I2 Os1 Th2 (R-3m, rhombohedral) by r2SCAN+rVV10 -> n(I 5p) per atom summed over filled states 5.2, occupied I 5p band center relative to the Fermi level -3.57 eV
Ho4B6O15 (C2/c) by r2SCAN -> n(Ho 5d) per atom summed over filled states 1.1, VBM-referenced center of mass of the occupied Ho 5d partial DOS -2.75 eV, n(B 2p) per atom summed over filled states 1.0, VBM-referenced center of mass of the occupied B 2p partial DOS -5.21 eV, n(O 2p) per atom summed over filled states 4.9, VBM-referenced center of mass of the occupied O 2p partial DOS -2.73 eV
Rb7Fe2O8 (P21/c) by r2SCAN+U -> n(Rb 4p) per atom summed over filled states 5.9, VBM-referenced center of mass of the occupied Rb 4p partial DOS -10.92 eV, n(Fe 3d) per atom summed over filled states 5.8, VBM-referenced center of mass of the occupied Fe 3d partial DOS -5.20 eV, n(O 2p) per atom summed over filled states 5.1, VBM-referenced center of mass of the occupied O 2p partial DOS -2.55 eV
potassium iron bromide K<sub>6</sub>Fe<sub>3</sub>Br<sub>14</sub> (#1) by r2SCAN+U+rVV10 -> n(K 3p) per atom summed over filled states 6.0, VBM-referenced center of mass of the occupied K 3p partial DOS -12.67 eV, n(Fe 3d) per atom summed over filled states 6.0, VBM-referenced center of mass of the occupied Fe 3d partial DOS -5.57 eV, n(Br 4p) per atom summed over filled states 5.6, VBM-referenced center of mass of the occupied Br 4p partial DOS -2.13 eV
potassium silver hafnium sulfide KAgHfS<sub>3</sub> (#11) by r2SCAN -> n(K 3p) per atom summed over filled states 6.0, VBM-referenced center of mass of the occupied K 3p partial DOS -13.87 eV, n(Ag 4d) per atom summed over filled states 9.7, VBM-referenced center of mass of the occupied Ag 4d partial DOS -4.11 eV, n(Hf 5d) per atom summed over filled states 2.6, n(S 3p) per atom summed over filled states 4.8
intermetallic SrCuIn (#11) by r2SCAN -> n(Cu 3d) per atom summed over filled states 9.8, occupied Cu 3d band center relative to the Fermi level -3.10 eV, n(In 5s) per atom summed over filled states 1.5, occupied In 5s band center relative to the Fermi level -5.37 eV, n(In 5p) per atom summed over filled states 2.9, occupied In 5p band center relative to the Fermi level -1.93 eV
rubidium neptunium oxide Rb<sub>3</sub>NpO<sub>4</sub> (#13) by r2SCAN+U -> n(O 2p) per atom summed over filled states 4.9, VBM-referenced center of mass of the occupied O 2p partial DOS -2.60 eV
magnesium rhodium carbide Mg<sub>2</sub>Rh<sub>6</sub>C (#225) by r2SCAN -> n(Rh 4d) per atom summed over filled states 8.3, occupied Rh 4d band center relative to the Fermi level -2.58 eV, n(C 2p) per atom summed over filled states 3.1, occupied C 2p band center relative to the Fermi level -5.93 eV
Cu2 Ge2 La3 Rh2 Si2 (#71) by r2SCAN -> n(La 5d) per atom summed over filled states 2.2, occupied La 5d band center relative to the Fermi level -2.46 eV, n(La 4f) per atom summed over filled states 0.2, occupied La 4f band center relative to the Fermi level -1.97 eV, n(Rh 4d) per atom summed over filled states 8.3, occupied Rh 4d band center relative to the Fermi level -3.29 eV
Sr3Ag3In (C2/m) by r2SCAN -> n(Ag 4d) per atom summed over filled states 9.9, occupied Ag 4d band center relative to the Fermi level -4.97 eV, n(In 5s) per atom summed over filled states 1.6, occupied In 5s band center relative to the Fermi level -5.30 eV, n(In 5p) per atom summed over filled states 2.8, occupied In 5p band center relative to the Fermi level -1.87 eV
V6InGa (Pm-3) by r2SCAN -> n(V 3d) per atom summed over filled states 3.9, occupied V 3d band center relative to the Fermi level -1.44 eV, n(In 5s) per atom summed over filled states 1.2, occupied In 5s band center relative to the Fermi level -6.73 eV, n(In 5p) per atom summed over filled states 2.8, occupied In 5p band center relative to the Fermi level -2.78 eV
nickel gallium silicide Ni<sub>4</sub>Ga<sub>3</sub>Si (#146) by r2SCAN -> n(Si 3p) per atom summed over filled states 2.9, occupied Si 3p band center relative to the Fermi level -5.03 eV
ScPtAg2 (I4/mmm) by r2SCAN -> n(Sc 3d) per atom summed over filled states 1.9, occupied Sc 3d band center relative to the Fermi level -2.87 eV, n(Pt 5d) per atom summed over filled states 9.1, occupied Pt 5d band center relative to the Fermi level -3.37 eV, n(Ag 4d) per atom summed over filled states 9.8, occupied Ag 4d band center relative to the Fermi level -5.27 eV
Ag1 B9 Ba1 O15 (#161) by r2SCAN -> n(O 2p) per atom summed over filled states 4.9, VBM-referenced center of mass of the occupied O 2p partial DOS -3.83 eV
intermetallic LaAu<sub>3</sub>Al<sub>2</sub> (#65) by r2SCAN -> n(La 5d) per atom summed over filled states 2.2, occupied La 5d band center relative to the Fermi level -2.64 eV, n(La 4f) per atom summed over filled states 0.2, occupied La 4f band center relative to the Fermi level -2.39 eV, n(Au 5d) per atom summed over filled states 9.6, occupied Au 5d band center relative to the Fermi level -5.21 eV
strontium gold germanide SrAu<sub>5</sub>Ge<sub>2</sub> (#71) by r2SCAN -> n(Au 5d) per atom summed over filled states 9.7, occupied Au 5d band center relative to the Fermi level -4.64 eV, n(Ge 4s) per atom summed over filled states 1.6, occupied Ge 4s band center relative to the Fermi level -8.89 eV, n(Ge 4p) per atom summed over filled states 3.2, occupied Ge 4p band center relative to the Fermi level -3.62 eV
intermetallic RhPt<sub>6</sub>In (#12) by r2SCAN -> n(In 5p) per atom summed over filled states 2.2, occupied In 5p band center relative to the Fermi level -4.65 eV
cerium protactinium oxide Ce<sub>2</sub>Pa<sub>2</sub>O<sub>7</sub> (#227) by r2SCAN -> n(Ce 5d) per atom summed over filled states 1.1, VBM-referenced center of mass of the occupied Ce 5d partial DOS -5.70 eV, n(Ce 4f) per atom summed over filled states 1.2, VBM-referenced center of mass of the occupied Ce 4f partial DOS -0.67 eV, n(Pa 6d) per atom summed over filled states 1.7, VBM-referenced center of mass of the occupied Pa 6d partial DOS -5.49 eV
Y3Cu4Sn2Si2 (Immm) by r2SCAN -> n(Sn 5p) per atom summed over filled states 3.3, occupied Sn 5p band center relative to the Fermi level -2.84 eV, n(Si 3p) per atom summed over filled states 3.2, occupied Si 3p band center relative to the Fermi level -3.06 eV
lanthanum palladium telluride La<sub>5</sub>PdTe<sub>4</sub> (#139) by r2SCAN+rVV10 -> n(La 5d) per atom summed over filled states 2.1, occupied La 5d band center relative to the Fermi level -2.72 eV, n(La 4f) per atom summed over filled states 0.2, occupied La 4f band center relative to the Fermi level -2.23 eV, n(Pd 4d) per atom summed over filled states 9.2, occupied Pd 4d band center relative to the Fermi level -3.34 eV
wallisite (TlPbCuAs2S5) by r2SCAN -> n(Cu 3d) per atom summed over filled states 9.7, VBM-referenced center of mass of the occupied Cu 3d partial DOS -1.38 eV, n(As 4s) per atom summed over filled states 1.7, VBM-referenced center of mass of the occupied As 4s partial DOS -10.70 eV, n(As 4p) per atom summed over filled states 2.8, n(S 3p) per atom summed over filled states 4.6
MgZrInAl (Pmmm) by r2SCAN -> n(Al 3p) per atom summed over filled states 2.4, occupied Al 3p band center relative to the Fermi level -3.08 eV
C<sub>18</sub>H<sub>13</sub>Cl<sub>2</sub>NO<sub>3</sub> (#2) by r2SCAN+rVV10 -> n(N 2p) per atom summed over filled states 3.5, VBM-referenced center of mass of the occupied N 2p partial DOS -3.61 eV, n(Cl 3p) per atom summed over filled states 5.1, VBM-referenced center of mass of the occupied Cl 3p partial DOS -3.24 eV
magnesium rhodium palladium boride MgRh<sub>2</sub>PdB (#123) by r2SCAN -> n(Rh 4d) per atom summed over filled states 8.4, occupied Rh 4d band center relative to the Fermi level -2.22 eV, n(Pd 4d) per atom summed over filled states 9.2, occupied Pd 4d band center relative to the Fermi level -3.31 eV, n(B 2p) per atom summed over filled states 2.4, occupied B 2p band center relative to the Fermi level -4.37 eV
intermetallic NbMnNi<sub>14</sub> (#123) by r2SCAN -> n(Nb 4d) per atom summed over filled states 4.4, occupied Nb 4d band center relative to the Fermi level -3.60 eV, n(Mn 3d) per atom summed over filled states 5.6, occupied Mn 3d band center relative to the Fermi level -2.77 eV, n(Ni 3d) per atom summed over filled states 8.8, occupied Ni 3d band center relative to the Fermi level -2.25 eV
calcium zirconium platinum arsenide CaZrPt<sub>2</sub>As<sub>2</sub> (#194) by r2SCAN -> n(Zr 4d) per atom summed over filled states 2.8, occupied Zr 4d band center relative to the Fermi level -2.96 eV, n(Pt 5d) per atom summed over filled states 9.0, occupied Pt 5d band center relative to the Fermi level -3.79 eV, n(As 4s) per atom summed over filled states 1.7, occupied As 4s band center relative to the Fermi level -11.57 eV
lanthanum iron germanide La<sub>15</sub>FeGe<sub>9</sub> (#186) by r2SCAN -> n(La 5d) per atom summed over filled states 2.0, occupied La 5d band center relative to the Fermi level -1.81 eV, n(La 4f) per atom summed over filled states 0.2, occupied La 4f band center relative to the Fermi level -1.40 eV, n(Fe 3d) per atom summed over filled states 7.0, occupied Fe 3d band center relative to the Fermi level -2.12 eV
intermetallic Nb<sub>2</sub>MoIr (#123) by r2SCAN -> n(Nb 4d) per atom summed over filled states 4.1, occupied Nb 4d band center relative to the Fermi level -3.04 eV, n(Mo 4d) per atom summed over filled states 5.3, occupied Mo 4d band center relative to the Fermi level -2.50 eV, n(Ir 5d) per atom summed over filled states 7.9, occupied Ir 5d band center relative to the Fermi level -3.71 eV
La2Pd5Cu2 (P4/mmm) by r2SCAN -> n(La 5d) per atom summed over filled states 2.1, occupied La 5d band center relative to the Fermi level -3.09 eV, n(La 4f) per atom summed over filled states 0.2, occupied La 4f band center relative to the Fermi level -2.53 eV, n(Pd 4d) per atom summed over filled states 9.3, occupied Pd 4d band center relative to the Fermi level -3.06 eV
mercury plutonium fluoride Hg<sub>2</sub>PuF<sub>8</sub> (#82) by r2SCAN+U -> n(Hg 5d) per atom summed over filled states 9.9, VBM-referenced center of mass of the occupied Hg 5d partial DOS -3.93 eV, n(Pu 6d) per atom summed over filled states 1.1, VBM-referenced center of mass of the occupied Pu 6d partial DOS -3.65 eV, n(Pu 5f) per atom summed over filled states 4.5, VBM-referenced center of mass of the occupied Pu 5f partial DOS -1.21 eV
SrCu9Ga4 (I4/mcm) by r2SCAN -> n(Cu 3d) per atom summed over filled states 9.7, occupied Cu 3d band center relative to the Fermi level -3.17 eV, n(Ga 4s) per atom summed over filled states 1.4, occupied Ga 4s band center relative to the Fermi level -6.65 eV, n(Ga 4p) per atom summed over filled states 2.8, occupied Ga 4p band center relative to the Fermi level -3.26 eV
platinum tin silicide Pt<sub>5</sub>SnSi (#123) by r2SCAN -> n(Si 3p) per atom summed over filled states 2.9, occupied Si 3p band center relative to the Fermi level -5.21 eV